DFT results

Formula & Case & Theory & Remark & Result \\
\hline
gaseous CrO2(NMe2)2 & name: bis(dimethylamido)dioxochromium & ωB97M-V//ωB97X-D3(BJ) & spin-contaminated & N 2p AO contribution to the ionized MO (vertical ionization) 72 %; H 1s AO contribution to the ionized MO (vertical ionization) 16 %; O 2p AO contribution to the ionized MO (vertical ionization) 7 %; r.m.s. radius of the orbital that loses an electron on vertical ionisation 2.1 Å \\
gaseous MoF5(NiPr2) & name: (diisopropylamido)pentafluoromolybdenum & ωB97M-V//ωB97X-D3(BJ) & - & N 2p AO contribution to the ionized MO (vertical ionization) 47 %; Mo 4d AO contribution to the ionized MO (vertical ionization) 17 %; C 2p AO contribution to the ionized MO (vertical ionization) 16 %; F 2p AO contribution to the ionized MO (vertical ionization) 15 %; r.m.s. radius of the orbital that loses an electron on vertical ionisation 1.9 Å \\
gaseous LaCl2(NHtBu) & name: (tert-butylamido)dichlorolanthanum & ωB97M-V//ωB97X-D3(BJ) & - & N 2p AO contribution to the ionized MO (vertical ionization) 74 %; La 5d AO contribution to the ionized MO (vertical ionization) 10 %; C 2p AO contribution to the ionized MO (vertical ionization) 9 %; r.m.s. radius of the orbital that loses an electron on vertical ionisation 1.5 Å \\